First-principles data

We ran PBEsol on molybdenum-site titanium (Ti_Mo) in Hf1 Mo2 in Fd-3m (substituted fraction x = 1/16) and found that its lattice constant a is 7.490 Å, its mean distance from the doped site to its 6 nearest neighbours is 2.655 Å and its change in volume per atom is 0.029 %.